Formula, Case, Functional, Remark, Result
molybdenum segregated at the Rh(111)∥N-terminated wz-AlN(0001̄) coincidence interface, "1 solute per 0.75 nm², 4:3 surface unit cell match, twist angle 30°, AlN strain -0.1% and -0.1%", DFT (r2SCAN), "not checked against measurements; an idealized interface, with no sites tried inside the AlN", segregation energy from a substitutional site in bulk Rh (negative if bound) (most stable site) -0.24 eV
an O vacancy with 2 N in place of 2 O beside it near the interface of amorphous HfO2 on amorphous In3GaZn2O8, 0.5 Å into the amorphous In3GaZn2O8 from interface 1, HISS, one site in one model; involves a charge at which two N have bonded as N2 or its anion; the defect moves or rebonds away from this site; the same calculation in HSE06 missed its lab check, transition level above valence band of amorphous In3GaZn2O8 (+6/+5) 2.05 eV